First-principles data

| Compound | Space group | System | Theory | Remark | Defect formation energy [eV] |
|---|---|---|---|---|---|
| nickel disilicide | No. 225 | neutral vacant nickel site (Va<sub>Ni</sub>), removed Ni referred to the pure element | RPBE on rescaled r²SCAN geometries | not checked against measurements | 2.21 |